Calculated properties

With r²SCAN+rVV10, we obtain for orthorhombic MgBe4Se3S2 (space group Cmc21, No. 36) a calculated density of 3.43 g/cm³ and a crystal binding energy relative to isolated atoms of 4.27 eV/atom.

Calculations on MnCo3B2 (space group Fmm2) with r²SCAN yield a calculated density of 7.90 g/cm³, a decomposition energy (negative if stable) of 19 meV/atom, a crystal binding energy relative to isolated atoms of 5.21 eV/atom and a density of states at the Fermi energy of 0.51 per eV per atom.

Calculations on rhombohedral NaAgCl2 (space group R-3m, No. 166) with r²SCAN yield a calculated density of 3.87 g/cm³, a decomposition energy (negative if stable) of 8 meV/atom and a crystal binding energy relative to isolated atoms of 2.99 eV/atom.

With PBE0, we obtain for Lu8InAl7O24 (space group P-1) a calculated density of 8.43 g/cm³ and a decomposition energy (negative if stable) of 45 meV/atom.

With r²SCAN+rVV10, we obtain for RhPdIn2 (space group Fm-3m) a calculated density of 10.90 g/cm³, a decomposition energy (negative if stable) of 28 meV/atom, a crystal binding energy relative to isolated atoms of 4.42 eV/atom and a density of states at the Fermi energy of 0.48 per eV per atom.

Calculations on orthorhombic Mg7Pt23Au4 (space group Cmmm, No. 65) with r²SCAN yield a calculated density of 17.20 g/cm³, a decomposition energy (negative if stable) of 9 meV/atom, a crystal binding energy relative to isolated atoms of 5.11 eV/atom and a density of states at the Fermi energy of 0.69 per eV per atom.

Calculations on tetragonal TaW4 (space group I4/m, No. 87) with GGA-PBEsol yield a calculated density of 19.02 g/cm³, a decomposition energy (negative if stable) of 2 meV/atom and a density of states at the Fermi energy of 0.36 per eV per atom.

With r²SCAN, we obtain for monoclinic AuTaNb2O8 (space group C2/c, No. 15) a calculated density of 6.92 g/cm³, a decomposition energy (negative if stable) of 111 meV/atom and a crystal binding energy relative to isolated atoms of 6.40 eV/atom.

Calculations on hexagonal ordered Ga0.5Al0.5Te (space group P63mc, No. 186) with optB86b-vdW yield a calculated density of 4.75 g/cm³ and a decomposition energy (negative if stable) of 7 meV/atom.

Calculations on RuRhIr2Pt2 (space group P2/m) with r²SCAN yield a calculated density of 18.85 g/cm³, a decomposition energy (negative if stable) of 34 meV/atom, a crystal binding energy relative to isolated atoms of 6.24 eV/atom and a density of states at the Fermi energy of 1.07 per eV per atom.

Calculations on monoclinic FeGaV2O8 (space group C2/m, No. 12) with r²SCAN+U yield a calculated density of 4.20 g/cm³ and a decomposition energy (negative if stable) of 8 meV/atom.

Calculations on trigonal Pt13Ag2Au3B2 (space group P31m, No. 157) with r²SCAN yield a calculated density of 18.54 g/cm³, a decomposition energy (negative if stable) of 40 meV/atom, a crystal binding energy relative to isolated atoms of 5.20 eV/atom and a density of states at the Fermi energy of 0.67 per eV per atom.

With r²SCAN, we obtain for monoclinic CdZnBe2O4 (space group Pc, No. 7) a calculated density of 5.53 g/cm³, a decomposition energy (negative if stable) of 76 meV/atom and a crystal binding energy relative to isolated atoms of 4.82 eV/atom.

With r²SCAN, we obtain for chalcopyrite magnesium silicon phosphide a calculated density of 2.28 g/cm³, a decomposition energy (negative if stable) of -77 meV/atom and a crystal binding energy relative to isolated atoms of 3.81 eV/atom. In experiments on it, the density is 2.29 g/cm³ (chalcopyrite, from lattice constants).

With DFT-LDA, we obtain for orthorhombic tungsten phosphide a calculated density of 12.68 g/cm³, a decomposition energy (negative if stable) of 32 meV/atom and a density of states at the Fermi energy of 0.40 per eV per atom. In experiments on it, the density is 12.06 g/cm³ (MnP type, direct density measurement).

Calculations on rhombohedral Hf2Zr2Hg2C3 (space group R-3m, No. 166) with r²SCAN yield a calculated density of 11.27 g/cm³, a decomposition energy (negative if stable) of -6 meV/atom, a crystal binding energy relative to isolated atoms of 6.16 eV/atom and a density of states at the Fermi energy of 0.28 per eV per atom.

Calculations on rhombohedral LiVO3 (lithium metavanadate) (space group R-3, No. 148) with r²SCAN+U yield a calculated density of 3.64 g/cm³ and a decomposition energy (negative if stable) of -1 meV/atom. When LiVO3 (C2/c) is measured, the density is 3.005 g/cm³ (single crystal, Archimedes).

With r²SCAN, we obtain for ReSi3P3 (space group Pm) a calculated density of 4.53 g/cm³ and a crystal binding energy relative to isolated atoms of 4.66 eV/atom.

Calculations on monoclinic Hf3TiGe7TcF32 (space group Cm, No. 8) with r²SCAN+rVV10 yield a calculated density of 4.56 g/cm³.

Calculations on CoAu7Bi4Sb12 (space group R-3) with r²SCAN yield a calculated density of 10.18 g/cm³, a decomposition energy (negative if stable) of 36 meV/atom, a crystal binding energy relative to isolated atoms of 2.87 eV/atom and a density of states at the Fermi energy of 0.45 per eV per atom.

With rev-vdW-DF2, we obtain for triclinic AuC12F23 (space group P1, No. 1) (spin-paired calculation) a calculated density of 2.56 g/cm³.

Calculations on tetragonal Fe3Rh (space group P4/nmm, No. 129) with r²SCAN yield a calculated density of 8.97 g/cm³, a decomposition energy (negative if stable) of 104 meV/atom, a crystal binding energy relative to isolated atoms of 4.92 eV/atom and a density of states at the Fermi energy of 0.63 per eV per atom.

Calculations on tetragonal KNaSbOF5 (space group P4212, No. 90) with r²SCAN yield a calculated density of 3.32 g/cm³, a decomposition energy (negative if stable) of 60 meV/atom and a crystal binding energy relative to isolated atoms of 3.90 eV/atom.

Calculations on rhombohedral ordered Ge0.875Si0.125 (space group R3m, No. 160) with r²SCAN yield a calculated density of 4.96 g/cm³, a decomposition energy (negative if stable) of 5 meV/atom and a crystal binding energy relative to isolated atoms of 3.97 eV/atom.

Calculations on rhombohedral perovskite LAO with GGA-PBEsol yield a calculated density of 6.58 g/cm³ and a decomposition energy (negative if stable) of -85 meV/atom. In the lab, LaAlO3 (R-3c) shows a density of 6.51 g/cm³ (rhombohedral perovskite).

With r²SCAN, we obtain for Mo36N19 (space group Cm) a calculated density of 9.48 g/cm³, a decomposition energy (negative if stable) of 20 meV/atom, a crystal binding energy relative to isolated atoms of 5.70 eV/atom and a density of states at the Fermi energy of 0.44 per eV per atom.

With rev-vdW-DF2, we obtain for Ga6SbBr6Cl5 (space group C2) a calculated density of 3.59 g/cm³.

Calculations on trigonal ScGeTe3 (space group P-31m, No. 162) with r²SCAN+rVV10 yield a calculated density of 5.34 g/cm³, a decomposition energy (negative if stable) of -22 meV/atom and a crystal binding energy relative to isolated atoms of 3.93 eV/atom.

Calculations on orthorhombic Li3TlGa2O6 (space group Pmc21, No. 26) with r²SCAN+rVV10 yield a calculated density of 5.60 g/cm³, a decomposition energy (negative if stable) of 42 meV/atom and a crystal binding energy relative to isolated atoms of 4.43 eV/atom.

Calculations on rhombohedral HfSi2P4 (space group R-3m, No. 166) with r²SCAN yield a calculated density of 4.11 g/cm³, a decomposition energy (negative if stable) of 85 meV/atom, a crystal binding energy relative to isolated atoms of 4.65 eV/atom and a density of states at the Fermi energy of 0.16 per eV per atom.

With r²SCAN, we obtain for tetragonal Al2SiO2N2 (space group P4122, No. 91) a calculated density of 3.83 g/cm³, a decomposition energy (negative if stable) of 182 meV/atom and a crystal binding energy relative to isolated atoms of 6.00 eV/atom. Experimentally, Al2SiO2N2 (phase not stated) has a density of 3.1 g/cm³.

With r²SCAN, we obtain for CsSc2ThTe2 (space group P4/mmm) a calculated density of 6.42 g/cm³, a decomposition energy (negative if stable) of 60 meV/atom, a crystal binding energy relative to isolated atoms of 4.15 eV/atom and a density of states at the Fermi energy of 0.65 per eV per atom.